Simulation summary

Task: estimate the LDA result for cubic intermetallic Ga3Pt (Pm-3n).
Answer: N(E) within ~0.2 eV of EF 0.380 states/eV per atom

Task: estimate the WC result for trigonal zirconium tungsten nitride ZrWN (P3m1) (keeping the TiWN lattice).
Answer: N(E) within ~0.2 eV of EF 0.310 states/eV per atom and average vF 6.741 10⁵ m/s